Calculated properties

At the r2SCAN+rVV10 level, P42/nmc-phase Hf$_{0.5}$Zr$_{0.5}$O$_2$ whose cation sites are 6.25% La and whose O sites are 1.56% vacant, the vacancies compensating the dopant (coherent with the (111) plane of the polar phase at -3% biaxial strain, in its own most stable orientation, one SQS supercell (Hf$_{15}$Zr$_{15}$La$_2$O$_{63}$)) (remark: not checked against measurements; the tetragonal cell is distorted, and is tetragonal only on average) shows a calculated electronic band gap (counting any defect levels) of 4.36 eV.

At the HSE06 on r2SCAN+rVV10 geometries level, HfO$_2$ with the monoclinic P21/c structure, Ba acceptors on 3.12% of the cation sublattice, O-site vacancies (1.56%) providing charge compensation (coherent with the (001) plane of the polar phase at +3% biaxial strain, in its own most stable orientation, one SQS supercell (Hf$_{31}$BaO$_{63}$)) (remark: not checked against measurements) shows a calculated electronic band gap (counting any defect levels) of 5.65 eV.

At the HSE06 on r2SCAN+rVV10 geometries level, Ta:HfO$_2$, monoclinic P21/c, with Ta on 12.5% and compensating vacancies on 3.12% of the cation sites (unstressed, disorder represented by a single Hf$_{27}$Ta$_4$O$_{64}$ quasirandom cell) (remark: not checked against measurements) shows a calculated electronic band gap (counting any defect levels) of 5.18 eV.

At the LDA level, Hf$_{0.5}$Zr$_{0.5}$O$_2$ with the monoclinic P21/c structure, Ca acceptors on 3.12% of the cation sublattice, O-site vacancies (1.56%) providing charge compensation (coherent with the (111) plane of the polar phase at +1% biaxial strain, in its own most stable orientation, one SQS supercell (Zr$_{16}$Hf$_{15}$CaO$_{63}$)) (remark: not checked against measurements) shows a calculated electronic band gap (counting any defect levels) of 3.49 eV.

At the HSE level, P42/nmc-phase ZrO$_2$ whose cation sites are 6.25% Lu and whose O sites are 1.56% vacant, the vacancies compensating the dopant (unstressed, disorder represented by a single Zr$_{30}$Lu$_2$O$_{63}$ quasirandom cell) (remark: not checked against measurements) shows a calculated electronic band gap (counting any defect levels) of 5.64 eV.

According to HSE06 on r2SCAN+rVV10 geometries, polar o-HfO$_2$ with 3.12% of the cations replaced by Sr and 1.56% of the O sites left vacant as compensation (biaxially strained (-1%) (001) film, single Hf$_{31}$SrO$_{63}$ SQS, coherent polarization reversal through the tetragonal structure) (remark: the tetragonal structure is distorted) has a calculated electronic band gap (at the transition state) of 5.91 eV.

At the HSE06 on r2SCAN+rVV10 geometries level, monoclinic (P21/c) HfO2 with Ca on 3.12% of the cation sites and compensating vacancies on 1.56% of the O sites (clamped to the polar phase's (001) plane at -1% biaxial strain, in its own lowest orientation, one quasi-random Hf31CaO63 cell) (remark: not checked against measurements) shows a calculated electronic band gap (counting any defect levels) of 5.45 eV.

At the GGA-PBEsol level, perovskite-type BaTiO$_3$ (Cm phase under +2% (110) epitaxial strain) (remark: not checked against measurements) shows a calculated electronic band gap of 2.46 eV.

According to rev-vdW-DF2 with spin-orbit coupling, a MoS$_2$ monolayer covered by a parallel-oriented WS$_2$ monolayer in AbA BcB registry (anion positions in capital letters, lowest plane first, strained to remove the lattice mismatch) (remark: not checked against measurements) has a calculated electronic band gap of 1.17 eV.

At the LDA level, polar o-Hf$_{0.5}$Zr$_{0.5}$O$_2$ with 6.25% of the cations replaced by Ga and 1.56% of the O sites left vacant as compensation ((111) film, biaxial strain ε = -1%, one quasi-random cation arrangement in a Hf$_{15}$Zr$_{15}$Ga$_2$O$_{63}$ cell) (remark: not checked against measurements) shows a calculated electronic band gap (counting any defect levels) of 3.65 eV.

At the LDA level, P42/nmc-phase HfO$_2$ whose cation sites are 6.25% La and whose O sites are 1.56% vacant, the vacancies compensating the dopant (coherent with the (001) plane of the polar phase at -3% biaxial strain, in its own most stable orientation, one SQS supercell (Hf$_{30}$La$_2$O$_{63}$)) (remark: not checked against measurements; the tetragonal cell is distorted, and is tetragonal only on average) shows a calculated electronic band gap (counting any defect levels) of 4.01 eV.

At the HSE06 on r2SCAN+rVV10 geometries level, wurtzite AlN with 4.17% Cr on the cation sublattice (unstressed, one Al$_{46}$Cr$_2$N$_{48}$ SQS, uniform polarity inversion across the flat-layer hexagonal state) shows a calculated electronic band gap (at the transition state) of 2.73 eV.

At the HSE06 on r2SCAN+rVV10 geometries level, Si-substituted wurtzite GaN (cation-site fraction 12.5%) with compensating cation vacancies (cation-site fraction 4.17%) (unstressed, disorder represented by a single Ga$_{40}$Si$_6$N$_{48}$ quasirandom cell) (remark: this method missed its lab check) shows a calculated electronic band gap (counting any defect levels) of 2.56 eV.

At the HSE06 on r2SCAN+rVV10 geometries level, ZrO$_2$ in space group Pca2₁ (No. 29) (-1% biaxially strained (111) film, homogeneous polarization reversal, O ions traversing the metal planes, Pbcm path) shows a calculated electronic band gap (at the transition state) of 5.56 eV.

At the GGA-PBEsol level, zinc-blende-type Al$_{0.75}$Sc$_{0.25}$N alloyed with Gd at a cation fraction of 16.7% (unstressed, disorder represented by a single Al$_{28}$Sc$_{12}$Gd$_8$N$_{48}$ quasirandom cell) (remark: the same calculation in HSE06 missed its lab check; 4f levels left out) shows a calculated electronic band gap (counting any defect levels) of 2.47 eV.

At the LDA level, HfO$_2$ + 12.5 at.% Sn (cation basis), orthorhombic Pbca, antipolar (unstressed, disorder represented by a single Hf$_{28}$Sn$_4$O$_{64}$ quasirandom cell) (remark: not checked against measurements) shows a calculated electronic band gap (counting any defect levels) of 3.88 eV.

According to HSE06 on r2SCAN+rVV10 geometries, layered hexagonal (held flat) ZnO with Ca on 33.3% of the cation sites (stress-free, one quasi-random Zn32Ca16O48 cell) (remark: this method missed its lab check) has a calculated electronic band gap (counting any defect levels) of 3.24 eV.

According to HSE06 on r2SCAN+rVV10 geometries, perovskite SrHfO3 ((111) film at 0% biaxial strain, space group Pnma) (remark: not checked against measurements) has a calculated electronic band gap of 5.86 eV.

At the HSE06 on r2SCAN+rVV10 geometries level, a 5-layer stack of WS2 in AbA BcB AbA BcB CaC stacking (sites labeled bottom to top, uppercase for anions and lowercase for cations) (remark: not checked against measurements) shows a calculated electronic band gap of 1.68 eV.

According to HSE06 on r2SCAN+rVV10 geometries, 3L WSe$_2$ (AbA/BcB/CbC) (sites labeled bottom to top, uppercase for anions and lowercase for cations) (remark: not checked against measurements) has a calculated electronic band gap of 1.75 eV.

At the DD-PBE0 on r2SCAN+rVV10 geometries level, rutile-phase TiO$_2$ with 1 substitutional Zr on the Ti sublattice per 8-formula-unit supercell ((110) epilayer with 0% biaxial strain, sp. gr. C2/m) (remark: not checked against measurements; for one orientation of the dopants) shows a calculated electronic band gap of 3.23 eV.

According to HSE, polar orthorhombic HfO$_2$ (No. 29) with Al on 6.25% of cation sites, filling adjacent cation planes perpendicular to the b axis one after another, and compensating vacancies on 1.56% of O sites (variable-cell relaxation to zero stress, Hf$_{30}$Al$_2$O$_{63}$ supercell) (remark: not checked against measurements) has a calculated electronic band gap (counting any defect levels) of 5.56 eV.

At the HSE level, wurtzite AlN with Ca on 25% of the cation sites and Hf on 25% of the cation sites (stress-free, one quasi-random Al24Ca12Hf12N48 cell) (remark: this method missed its lab check) shows a calculated electronic band gap (counting any defect levels) of 2.77 eV.

At the HSE06 on r2SCAN+rVV10 geometries level, a 180° ferroelectric domain wall lying in the (11$\bar{2}$0) plane of wurtzite AgI ({11-20} inversion domain boundary, biaxially strained by -3% in the plane normal to [0001]) (remark: not checked against measurements; small changes of the gap are unreliable) shows a calculated electronic band gap (of a single domain, on the supercell's k-mesh) of 2.46 eV, a calculated electronic band gap (with the walls, on the supercell's k-mesh) of 2.41 eV, an E$_{VBM}$ − E$_{VBM}$(single domain) of -0.04 eV and a conduction band edge relative to a single domain's of -0.09 eV.